crystal & space group & system & functional & remark & result \\
\hline
Si₂N₂O (disilicon dinitride oxide) & Cmc2₁ & Mn atom occupying a Si lattice site, ground-state structure at each charge state q & hybrid DFT (HSE06) & the supercell may bias an open shell's anisotropy; not checked against measurements & ε(-1/-2) − E_VBM at ΔV/V = -1.5% (hydrostatic) 3.864 eV; ε(-1/-2) − E_VBM at ΔV/V = +1.5% (hydrostatic) 3.699 eV; defect level E(-1/-2) − E_v, (001) biaxial strain of -2% 3.937 eV; defect level E(-1/-2) − E_v, (001) biaxial strain of +2% 3.619 eV; (-1/-2) charge transition level above the VBM at -1% strain under uniaxial stress along [100] 3.845 eV; (-1/-2) charge transition level above the VBM at +1% strain under uniaxial stress along [100] 3.717 eV \\
Cl at an interstitial site in low-density amorphous InGaZnO₄, ρ = 5.53 g cm⁻³ & - & where the charge -1 state is a chloride ion with Cl bound to one In at 2.55 Å and another at 2.71 Å, Fermi energy at the conduction band edge, relative to half a Cl₂ molecule & hybrid DFT (HSE06) & a learned potential made the glass; not checked against measurements; one site in one model & formation energy in charge state -1 -1.19 eV \\
Al₃Sc (scandium trialuminide) & Pm3̄m & vacancy-mediated migration of Ti, on the Al sublattice, in a pair with one Al vacancy & RPBE on r²SCAN geometries & not checked against measurements; an upper bound; activation energies built on it missed their lab check & 3D migration barrier 1.09 eV; maximum saddle-point energy of the dopant-moving jumps, with the lowest dopant–vacancy pair as zero 0.90 eV \\
Ir(111) surface with a 1/4 ML (2×2) oxygen overlayer in fcc hollow sites & - & Hf atom (in HfI3; bonded to 3 I, and to 2 O and 2 Ir of the surface) of reacted HfI4 (split into HfI3 (on Ir and O) and I (on Ir)), adsorbate coverage of 0.98 per nm² & r²SCAN ΔSCF on r²SCAN+rVV10 geometries & not checked against measurements; other products may be lower; less sure for a transition metal in a compound & E_B(Hf 4f7/2) + Φ(adsorbate-free surface) − E_B(Hf 4f7/2 of Hf bonded to 4 I in gas-phase HfI₄) -2.24 eV; initial-state Hf 4f7/2 binding energy shift (vs. Hf bound to 4 I in gaseous HfI₄, work function of the adsorbate-free surface added) -0.51 eV; screening contribution to the Hf 4f7/2 binding energy shift with respect to Hf bound to 4 I in gaseous HfI₄, with the work function of the adsorbate-free surface added -1.73 eV \\
LaRh₂B₂C & I4/mmm & after r2SCAN structural relaxation & LAK & - & ⟨v_F⟩ 5.96 ×10⁵ m/s \\
gaseous GaF2 & - & - & ωB97M-V//ωB97X-D3(BJ) & - & ground-state spin multiplicity 2 \\
Si dangling bond (backed by two Ge and one O) with P in place of the Si near the interface of HfO2/SiO2 on Si0.75Ge0.25(001) strained to Si & - & 0.4 Å deep in Si₀.₇₅Ge₀.₂₅ from interface 4, the bottom (001) face of Si₀.₇₅Ge₀.₂₅ in contact with SiO₂ & HISS & one site in one model; not checked against measurements & passivation reaction energy (negative if exothermic) exchanging atoms with black P and Si (Fermi level at mid-gap of Si0.75Ge0.25) -0.36 eV \\
grain-boundary Mn in fcc Cu (Σ13 symmetric tilt, plane (320), axis [001]) & - & substitutional (Cu replaced), solute loading 4.34 atoms per nm² & DFT (PBEsol) & - & Mn impurity moment 3.81 Bohr magnetons \\
dissociative attachment process e + HfF₂Cl₂ → F + HfFCl₂⁻ in the gas phase & - & - & B2GP-PLYP-D3(BJ)//ωB97X-D3(BJ) & not checked against measurements & thermodynamic threshold energy at 0 K 5.55 eV \\
HfB₁₂ (hafnium dodecaboride) & Fm3̄m & after r2SCAN structural relaxation & r²SCAN+SOC & - & ballistic-limit conductance per cross-sectional area, current crossing the (001) plane 0.507 ×10¹⁵ S/m²; ballistic-limit conductance per cross-sectional area, current crossing the (110) plane 0.581 ×10¹⁵ S/m²; ballistic-limit conductance per cross-sectional area, current crossing the (111) plane 0.604 ×10¹⁵ S/m² \\
amorphous SiO2 with 4.1 OH per nm² & - & reaction MeSH → SMe* + H* (by S-H scission, opening one of the surface's Si-O bonds; MeSH = methanethiol), 1.45 nm² cell, gas at 10 Pa & transition-state theory on HSE06-D3(BJ)//r²SCAN+rVV10 & r2SCAN+rVV10 missed its lab check on sticking probabilities; a lower path may exist; one patch of a glass that a learned potential made; the slab has a lower form; with estimated vibrations & base-10 logarithm of the unimolecular rate constant from the adsorbed state in s⁻¹ at 250 °C -5.0 \\
silicon (100) surface in the 2×1 reconstruction with one hydrogen atom bonded to each dimer atom & - & reacted PCl3 (split into Cl2P (on Si) and Cl (on Si)), adsorbate coverage of 0.85 per nm² & r²SCAN on r²SCAN+rVV10 geometries & other products may be lower & change in vacuum level on adsorption (after minus before) 0.40 eV \\